Computed values

formula, symmetry, case, functional, mean distance to the nearest neighbour [Å], distance between the film's outermost nuclei [Å], shortest distance between two atoms [Å]
LaAgGa2Al, I-4m2, "(100) surface, 6.4 Å film", r2SCAN, 2.701, 4.838, 2.437
CrN5Nb4, I4/m, "(100) slab, 3.4 Å film", PBEsol, 1.996, 3.011, 1.944
Al2As2InN, P3m1, "(11-20) slab, 5.8 Å film", r2SCAN, 2.171, 4.566, 1.784
CGaMo2 MAX phase, -, "(10-10) slab, 13.1 Å film", r2SCAN, 2.233, 11.99, 2.042